First-principles data

Task: estimate the PET-OMAD-S (machine-learned potential) result for HfIn4Sc in F-43m.
Answer: longitudinal speed of sound in a polycrystal 3.963 km/s, transverse speed of sound in a polycrystal 2.145 km/s and elastic Debye temperature 254.3 K

Q: What does MACE-MPA-0 (machine-learned potential) give for CMn3N2Ti9 in P-3m1?
A: The shear modulus (Hill average) is 73.25 GPa, the Young's modulus (Hill average) is 188.3 GPa, the elastic constant C11 is 243.2 GPa, the elastic constant C12 is 97.41 GPa, the elastic constant C13 is 98.98 GPa and the elastic constant C33 is 236.8 GPa.